Calculations on an adlayer of atomic Ru on Ru/Si-terminated CsCl-type RuSi(110) (lateral cell area: 0.97 nm²) with r2SCAN+rVV10//rev-vdW-DF2 (remark: not checked against measurements; the surface itself rearranges; lies above a mixture of thinner and denser layers in rev-vdW-DF2; may include the slab's own magnetism; the program warned about an electronic state) yield a mean formation energy per adsorbate (10.3 per nm², against Ru(s)) of 1.10 eV.
Calculations on the etch step *AlCl + *Cl → AlCl2(g) (the Al is an adatom, and takes Cl from the terrace) on NiAl(110) with 1.1 Cl per nm² on its terrace (0.92 nm² cell) with RPBE//r2SCAN+rVV10 (remark: not checked against measurements) yield a reaction energy (to the adsorbed products, before desorption) of -0.55 eV.
With DFT-r2SCAN, we obtain for a Zn atom (bonded to 4 O; 3.80 Å from the defect) at interstitial H (charge +1; as a hydroxyl; nearest metals In at 2.6 Å, In at 2.7 Å, Ga at 3.0 Å, Ga at 3.1 Å and Zn at 3.1 Å) in amorphous InGaZnO4 with a low mass density of 5.24 g cm⁻³ (remark: such values missed their lab check; a learned potential made the glass) a quadrupole coupling C_Q of ⁶⁷Zn of 16.6 MHz and a field-gradient asymmetry η of 0.46.
With ωB97M-V//ωB97X-D3(BJ), we obtain for gaseous SnBrI2 (name: bromodiiodotin) a change in the cation's energy on relaxing from the neutral's geometry of -0.76 eV and a change in the anion's energy on relaxing from the neutral's geometry of -0.74 eV.
With transition-state theory on ωB97M-V//r2SCAN+rVV10, we obtain for the reaction O-[C3H9Si]* + Ru(EtCp)(NC4H4) → O-Ru(NC4H4)* + [C3H9Si]EtCp (Ru(EtCp)(NC4H4) = (ethylcyclopentadienyl)(pyrrolyl)ruthenium) at a full inhibitor layer of (dimethylamino)trimethylsilane (bound by SiMe3(NMe2) + H* → SiC3H9* + C2H7N; 0.7 per nm²) on SiOCH model surface of methylated a-SiO2 (2.8 Si-CH3/nm², 1.4 OH/nm²) (cell footprint 1.45 nm², gas pressure set to 10 Pa) (remark: not checked against measurements; a higher saddle may lie on the way; from a constrained structure, not a true saddle; one patch of a glass that a learned potential made; the slab may have a lower form; with estimated vibrations) a log10 of the rate constant of the reaction from the adsorbed state in s⁻¹ (250 °C) of -33.7.
With ωB97M-V/SMD//B3LYP-D4, we obtain for the aqueous cleavage of the Si-O bond of Si(OH)3-OAs(OH)2 (a cluster model of arsenic-doped oxide) by F⁻ (3 additional explicit H₂O, etchant at 1 mol L⁻¹, associative reaction path) (remark: this method missed its lab check) a Gibbs energy barrier at 25 °C (largest rise from the reactants or any minimum reached first) of 42.4 kJ/mol, a log10 of the Eyring rate per bond in s⁻¹ (25 °C, 1 mol/L of etchant) of 5.4 and a log10 of the second-order Eyring rate constant per bond in L mol⁻¹ s⁻¹ (25 °C, dilute limit) of 5.4.
With PBE0-D3(BJ), we obtain for the gas-phase reaction In(NEtMe)3 + NH3 → In(NH2)(NEtMe)2 + HNEtMe (remark: not checked against measurements) a reaction enthalpy at 298 K of -1.7 kJ/mol and a reaction entropy at 298 K and 1 bar of 46 J/(mol K).
With r2SCAN+rVV10, we obtain for a single Br atom on a freestanding h-BN monolayer with one N vacancy (the relaxed defect's two sides differ, and one is called the upper) (remark: r2SCAN+rVV10 missed the one such barrier measured) an energy relative to the free atom (at the transition state for passing through) of 2.55 eV, an energy relative to ½ Br2 (at the transition state for passing through) of 3.70 eV and an energy relative to an adatom on the pristine sheet (at the transition state for passing through) of 3.07 eV.
Calculations on a C atom (in C2H5; bonded to 3 H and C) of reacted C2H4 (turned into C2H5 (with H from the slab, on Si)) on Si(111), with one H on each top Si atom (coverage 0.87 per nm²) with r2SCAN on r2SCAN+rVV10 geometries (remark: other products may be lower) yield a Bader charge of C (ground state) of 0.00 e, a Bader charge of C (with the core hole, counting its charge) of -1.12 e and an adsorbate's gain of Bader electrons with the core hole (which overstates the charge transfer) of 0.19.
With RPBE//rev-vdW-DF2, we obtain for the (101) face of orthorhombic platinum monosilicide (PtSi) in Pnma, #62 (outer planes as cut: Si/Si/Si/Si at depths of 0.0/0.7/1.5/2.2 Å, axes: 5.7 × 3.6 × 6.0 Å) (remark: not checked against measurements) a surface energy (at mid-range chemical potentials) of 1.77 J/m2.
Calculations on the reaction Si-C + H2 → Si-H + H-C of one molecule with one Si-C bond in hydrogenated amorphous silicon carbide (SiC:H) with 42% H (modelled as Si40C44H60) (lowest found in a search over such bonds) with r2SCAN+rVV10 (remark: barely checked against measurements; the glass is a bond-switching model; probably about 0.2 eV too low, to judge by coupled cluster on molecules) yield a transition-state energy (relative to the free gas and the empty glass) of 1.90 eV.
With ωB97M-V//ωB97X-D3(BJ), we obtain for the gas-phase dissociation EtPO3H2⁺ → CH2P(O)(OH)2 + CH3⁺ (parent molecule: ethylphosphonic acid) (remark: not checked against measurements) a dissociation energy at 0 K of 3.60 eV.
With ωB97M-V/SMD//B3LYP-D4 with no outer waters, we obtain for [Hf(C2H3O2)(OH)5]2- in aqueous media (distorted pentagonal bipyramidal, singlet, ligand bound by 2 carboxyl O; ligand, in any protonation state: acetate) a HOMO energy of -9.858 eV, a LUMO energy (may be a diffuse state) of 0.929 eV, a continuum solvation energy of -907.5 kJ/mol and a dipole moment (about the center of mass) of 8.19 D.
Calculations on N_O in amorphous In-Zn oxide (In:Zn = 1:5) (O site originally coordinated by three Zn at 1.96, 1.98 and 2.00 Å and one In at 2.23 Å) with DFT-r2SCAN (remark: a learned potential made the glass; not checked against measurements, and a related check on crystals missed; a single hole may be bound too weakly; one site in one model; in a larger cell the conduction band may take its electrons) yield a transition level below conduction band (0/-1) of 0.20 eV and a transition level above valence band (0/-1) of 0.66 eV.
Calculations on substitutional Mg on the Hf site paired with substitutional F on the O site in m-hafnium dioxide (charge -1, on the O site with 3 Hf at 2.04 to 2.14 Å, atom: Hf with 6 O at 2.03 to 2.22 Å and 1 F at 2.13 Å, 2.1 Å from the defect) with PBEsol ΔSCF on r2SCAN geometries (remark: such values missed their lab check, which had only other elements; the frozen core may make Hf's shifts 10 to 20% too large) yield a core-level Hf 4f binding-energy shift (relative to the perfect crystal) of 0.13 eV.
Calculations on H transfer from N2H4* to Me-amd* to form HMe-amd* and NH2NH* on Ru(10-15) (HMe-amd: N,N'-dimethylacetamidine, Me-amd: N,N'-dimethylacetamidinate) with optB88-vdW//rev-vdW-DF2 (remark: the same calculation in rev-vdW-DF2 missed its lab check) yield an activation barrier from the separately adsorbed reactants of 0.93 eV.
With r2SCAN+rVV10, we obtain for wurtzite AlN with Lu on 33.3% of the cation sites ((0001) film at +3% biaxial strain, one quasi-random Al32Lu16N48 cell, lowest unconstrained path found for polarization reversal in 48 formula units) (remark: not checked against measurements) a switching barrier of 43.1 meV per formula unit.
Calculations on wurtzite GaN with Li on 16.7% of the cation sites and Nb on 16.7% of the cation sites (stress-free, one quasi-random Ga32Li8Nb8N48 cell) with DFT-HSE06 (remark: not checked against measurements) yield an electromechanical coupling kt² of 2.0 %.
Calculations on polar orthorhombic HfO2 whose cation sites are 6.25% Y and 3.12% Ce, with 1.56% of the O sites vacant to compensate (zero pressure, single Hf29Y2CeO63 SQS realization, lowest switching path found with all atoms free to move independently, 32 f.u.) with HSE06 on r2SCAN+rVV10 geometries (remark: the saddle is unconfirmed) yield a theoretical band gap (at the transition state) of 3.64 eV.
With HSE06 on r2SCAN geometries, we obtain for a Ga atom (bonded to 4 O; 2.97 Å from the defect) at interstitial H (charge -1; as H on metal; nearest metals Zn at 1.6 Å, Zn at 1.7 Å, Zn at 2.9 Å, In at 2.9 Å and Ga at 3.0 Å) in amorphous 5:1:3 indium-gallium-zinc oxide (remark: such values missed their lab check; a learned potential made the glass; usually not the lowest form at this charge) a quadrupole coupling C_Q of ⁷¹Ga of 16.1 MHz.
Calculations on the reaction HfCl4 → HfCl3* + Cl* at a full inhibitor layer of 1,3-dimethylimidazol-2-ylidene (bound by IMe → C5H7N2* + ½ H2; 3.4 per nm²) on bare (110) face of tungsten (slab cell with a surface area of 1.48 nm²) with rev-vdW-DF2//r2SCAN+rVV10 (remark: not checked against measurements; from a constrained structure, not a true saddle; the inhibitors move aside, over an unknown barrier; the top may be a constrained point on the way into the layer) yield a transition-state energy (relative to the separated reactants) of 0.12 eV and a shift of the transition-state energy by the inhibitor (inhibited less uninhibited surface, each at its best site) of 2.74 eV.
With rev-vdW-DF2, we obtain for CH3NHC(ads) → CH3NC(ads) + H(ads) on the Ir(111) surface a N-H distance in the transition state (breaking bond) of 1.44 Å, a magnitude of the transition state's imaginary frequency (rigid slab) of 1444 cm-1, a net Bader charge on the adsorbate in the transition state of -0.22 e and a zero-point correction to the forward barrier of -0.19 eV.
With r2SCAN on PBEsol geometries, we obtain for randomly distributed substitutional P on Si sites in cubic nickel disilicide (NiSi2) in Fm-3m, #225 (Si-site fraction 9%, overall site fraction 5.8/100) a density of states at the Fermi level of 0.29 states/(eV atom).
Calculations on Ni at an interstitial site in tetragonal dititanium nitride (Ti2N) in P4_2/mnm, #136 with DFT-r2SCAN yield a magnetic moment of Ni of 0.0 μB, a relaxation volume of 9.4 Å³, a shortest Ni-Ti distance of 2.19 Å and a shortest Ni-N distance of 2.64 Å.